interstitial H near the interface of Al2O3 on Ge(001), 0.9 Å into the amorphous Al2O3 from interface 1, the upper (001) face of Ge against Al2O3, bonded to 1 O at charge +1, bonded to 1 O at charge -1 / DFT (r2SCAN) (remark: one site in one model; shallow levels aren't counted; includes a wider rearrangement of the stack; the H stays a proton, with its electrons on the stack's own atoms) / energetically favored charge state with EF at the VBM of germanium: 1 e / q(EF = EC), Ge: -1 e